compound & space group & system & functional & remark & result \\
\hline
Pb$_{2}$SeSnTe$_{2}$ & No. 156 & (11-20)-oriented surface, 11.1 Å thin film & SCAN & - & valence band maximum below the vacuum level 4.8 eV \\
TiNbRu2 & P4/mmm & - & HISS & - & mean density of states in a window of roughly ±0.4 eV centred on E$_{F}$ 0.471 states/eV per atom \\
InPt$_{4}$Sc$_{3}$ & No. 166 & (10-10)-oriented surface, 5.3 Å thin film & PET-OMat-S (machine-learned potential) & - & E$_{surf}$ 1.1 J m-2 \\
AgNi$_{2}$Ti$_{2}$ & No. 127 & point defect Ta$_\text{Ti}$, site fraction 1/12 & DFT (LDA) & doubtful: it includes the strain energy of another functional's geometry & ΔE$_{sub}$ 0.6 eV \\
HfMoO$_{4}$ & No. 141 & (110)-oriented surface, 7.0 Å thin film & DFT (r2SCAN) & doubtful: two programs disagree under PBEsol & largest atomic spin magnetic moment 1.345 Bohr magnetons \\
VNb4O12 & P1 & Hf substituting for Nb (site 2 of 4), 1 in 8 & DFT-PBEsol & - & total spin magnetic moment of the cell 1 Bohr magnetons; largest atomic spin magnetic moment 0.521 Bohr magnetons \\
Al$_{2}$FeSc & No. 123 & - & PET-OMat-S (machine-learned potential) & doubtful: it relaxed to a cell whose proportions differ from the given one's by over 8%; without LO-TO splitting & highest Γ-point phonon frequency 350 cm-1 \\
ClCuIO$_{2}$Sr$_{2}$ & No. 107 & (100)-oriented surface, 4.0 Å thin film & hybrid DFT (HSE06) & - & calculated band gap 0.0 eV \\
Pt5Pd2Zn & Pbam & Mn substituting for Pt (site 3 of 3), 10% Mn & hybrid DFT (HSE06) & - & near-E$_{F}$ spin polarization -18.57 %; total spin magnetic moment of the cell 7.343 Bohr magnetons; largest atomic spin magnetic moment 4.377 Bohr magnetons \\
CGe$_{3}$Pb$_{5}$Sn & No. 160 & - & rVV10 & - & mean atomic volume 29 Å^3/atom \\
Cu$_{4}$PdY$_{5}$ & No. 123 & (101)-oriented surface, 10.1 Å thin film & r2SCAN+D3(BJ) & - & E$_{vac}$ − E$_{F}$ 3.5 eV \\
BaRuPtO6 & P312 & (11-20) surface, 10.5 Å film & optB88-vdW & - & magnetization M 0.1 μB/atom \\
PtTeY$_{2}$ & No. 160 & - & DFT (r2SCAN) & - & mean atomic volume 27 Å^3/atom \\
Cd$_{2}$HgMgTe$_{4}$ & No. 160 & (11-20)-oriented surface, 4.6 Å thin film & PET-OMat-S (machine-learned potential) & - & E$_{surf}$ 0.2 J m-2 \\
BiMg$_{5}$ & No. 155 & (10-10)-oriented surface, 9.6 Å thin film & TM & doubtful: it includes the strain energy of another functional's geometry & E$_{surf}$ 0.8 J m-2 \\
Ga$_{4}$Ni$_{3}$RhY$_{2}$ & No. 21 & point defect Pb$_\text{Ga}$ (site 1 of 3), site fraction 1/12 & DFT (r2SCAN) & - & ΔE$_{sub}$ 1.2 eV \\